{"formula": "(001)-oriented monoclinic Na3HF2 surface", "sg": "C2/m", "case": "12.7 Å film", "xc": "DFT-LDA", "theoretical minimum direct energy gap [eV]": 4.097}
{"formula": "trigonal MnSiSb2", "sg": "P3m1", "xc": "DFT (PBEsol)", "ΔEf [eV per atom]": 0.4}
{"formula": "(10-10)-oriented hexagonal BaTaS3 surface", "sg": "P63/mmc", "case": "18.0 Å film", "xc": "DFT (PBE)", "theoretical electronic band gap [eV]": 0.0}
{"formula": "GeTiO4", "sg": "Cmmm", "case": "(100) surface, 16.2 Å film", "xc": "DFT (PBEsol)", "valence band maximum below the vacuum level [eV]": 7.5}
{"formula": "tetragonal HfZrSi2O8", "sg": "I-4", "xc": "HSE03", "theoretical largest spacing between adjacent energy levels near the Fermi level [eV]": 5.776, "theoretical energy separation between the highest filled and lowest empty states [eV]": 5.776}
{"formula": "(100)-oriented tetragonal LaFeSi surface", "sg": "P4/nmm", "case": "8.1 Å film", "xc": "r2SCAN meta-GGA", "remark": "doubtful", "density of electronic states g(E) within roughly 0.2 eV on either side of the Fermi level [states/eV per atom]": 0.970}
{"formula": "1T-HfS2", "sg": "P-3m1", "case": "sheet, 2 layers", "xc": "GLLB-SC", "theoretical minimum direct energy gap [eV]": 3.108}
{"formula": "CuSnO2", "sg": "P4mm", "case": "In substituting for Cu, 1 in 8", "xc": "PBE+D3(BJ)", "lattice constant a [Å]": 3.850, "lattice parameter c [Å]": 4.237, "average distance from the impurity site to the 4 nearest atoms [Å]": 2.219, "relative variation of the volume per atom [%]": 4.363}
{"formula": "rutile (TiO2)", "case": "(100)-oriented surface, 9.2 Å film", "lab value": "bulk TiO2 (rutile, P42/mnm): smallest direct gap = 3.2 eV", "xc": "r2SCAN meta-GGA", "theoretical minimum direct energy gap [eV]": 2.830}
{"formula": "hexagonal Ni2SbTe2", "sg": "P63/mmc", "case": "two-dimensional (2D) nanosheet, 3 layers", "xc": "r2SCAN+rVV10", "density of electronic states g(E) within roughly 0.2 eV on either side of the Fermi level [states/eV per atom]": 0.456}
{"formula": "tetragonal WS3", "sg": "P4/ncc", "case": "two-dimensional (2D) nanosheet, 2 layers", "xc": "HSE06 hybrid DFT", "EA [eV]": 4.6}
{"formula": "FeNiTlS2", "sg": "I-4m2", "xc": "DFT (PBE)", "remark": "not the ground state", "density of electronic states g(E) within roughly 0.2 eV on either side of the Fermi level [states/eV per atom]": 0.577, "spin polarisation near the Fermi level [%]": 44.72, "maximum local spin moment [Bohr magnetons]": 1.630}
{"formula": "ZnSb2O4", "sg": "P42/mbc", "case": "Sn substituting for Sb, 1 in 8", "xc": "MS2", "remark": "doubtful", "total spin moment per cell [Bohr magnetons]": 1}
{"formula": "(010)-oriented orthorhombic IrCu3Al5 surface", "sg": "Imm2", "case": "13.0 Å film", "xc": "DFT (PBEsol)", "γ_surf [J/m^2]": 1.2}
{"formula": "(11-20)-oriented rhombohedral In4AlP4As surface", "sg": "R3m", "case": "6.2 Å film", "xc": "DFT (PBEsol)", "γ_surf [J/m^2]": 0.7}
{"formula": "Hf3ZrSi4Se4", "sg": "I4mm", "xc": "PET-OMAD-S+D3(BJ) (machine-learned potential)", "cell volume per atom [Å^3/atom]": 17}
{"formula": "Hf", "sg": "Fm-3m", "case": "neutral Hf vacancy, 27-atom cell, from the pure elements", "lab value": "Hf (α (hcp), P63/mmc): vacancy formation energy = 2.45 eV", "xc": "DFT (PBE)", "E_f [eV]": 2.0}
{"formula": "(100)-oriented orthorhombic Hf2Al3 surface", "sg": "Fdd2", "case": "4.7 Å film", "xc": "PET-OMAD-S (machine-learned potential)", "γ_surf [J/m^2]": 1.9}
{"formula": "(001)-oriented rutile SnO2 surface", "case": "4.9 Å film", "xc": "DFT (PBE)", "mean nearest-neighbor separation [Å]": 1.983, "film thickness t from the outermost nuclear positions [Å]": 3.433, "minimum nearest-neighbour distance [Å]": 1.967}
{"formula": "trigonal MgZnSe2", "sg": "P3m1", "xc": "DFT (PBEsol)", "elastic stiffness coefficient c13 [GPa]": 37.27, "elastic stiffness coefficient c33 [GPa]": 97.97, "elastic stiffness coefficient c44 [GPa]": 15.42, "Poisson's ratio from the Hill-averaged bulk and shear moduli": 0.345, "speed of sound (longitudinal, polycrystalline) [km/s]": 4.372, "polycrystalline transverse sound velocity [km/s]": 2.129}
{"formula": "chalcopyrite ZnGeAs2", "sg": "I-42d", "lab value": "formation enthalpy = -73.2 kJ/mol, or -0.19 eV/atom", "xc": "PET-OMAD-S+D3(BJ) (machine-learned potential)", "ΔEf [eV per atom]": -0.1}
{"formula": "(100)-oriented orthorhombic Al3P2As surface", "sg": "Pmn21", "case": "9.9 Å film", "xc": "HSE06@PBE", "valence band maximum below the vacuum level [eV]": 6.0}
{"formula": "monoclinic Ag2Ni3Sn2", "sg": "C2/m", "xc": "r2SCAN meta-GGA", "density of electronic states g(E) within roughly 0.2 eV on either side of the Fermi level [states/eV per atom]": 0.598}
{"formula": "(11-20)-oriented rhombohedral RbSbF6 surface", "sg": "R-3", "case": "7.7 Å film", "xc": "HSEsol", "theoretical minimum direct energy gap [eV]": 7.727}
{"formula": "orthorhombic PdAuPb8", "sg": "C222", "xc": "PET-MAD-S 1.6 (machine-learned potential)", "bulk modulus B [GPa]": 41}
{"formula": "Si2GeN4", "sg": "P21/m", "case": "(010) surface, 7.4 Å film", "xc": "HSE06@PBE", "theoretical electronic band gap [eV]": 2.3}
{"formula": "rhombohedral NaLiCl2", "sg": "R-3m", "xc": "DFT (PBE)", "theoretical electronic band gap [eV]": 5.7}
{"formula": "SiGe3C4", "sg": "P-43m", "case": "Bi substituting for Si, 1 in 4", "xc": "DFT-LDA", "remark": "doubtful: the moment doesn't fit the electron count, so bands are partly filled on this k-mesh", "total spin moment per cell [Bohr magnetons]": 0.777, "maximum local spin moment [Bohr magnetons]": 0.143}
{"formula": "(010)-oriented orthorhombic TiPtNiAl3 surface", "sg": "Amm2", "case": "5.8 Å film", "xc": "DFT (PBEsol)", "mean nearest-neighbor separation [Å]": 2.582, "film thickness t from the outermost nuclear positions [Å]": 4.147, "minimum nearest-neighbour distance [Å]": 2.459}
{"formula": "(001)-oriented diamond cubic Si surface", "case": "21.7 Å film, hydrogen-capped", "xc": "rSCAN", "valence band maximum below the vacuum level [eV]": 5.0}
{"formula": "monoclinic In2Ga6P6AsSb", "sg": "Cm", "xc": "DFT (PBE)", "ΔEf [eV per atom]": -0.3}
{"formula": "α-Ga2O3", "sg": "R-3c", "case": "(0001) surface, 4.5 Å film", "xc": "PBE+D3(BJ)", "valence band maximum below the vacuum level [eV]": 6.2}